At the r²SCAN level, oxygen interstitial migration in TiB₂ in #191 (highest-energy transition state of (001) in-plane migration, O neighboring 2 B) shows a d_min(O-B) of 1.42 Å, a distance between the O atom and the closest B site of the perfect lattice of 1.09 Å and an O jump distance of 1.00 Å.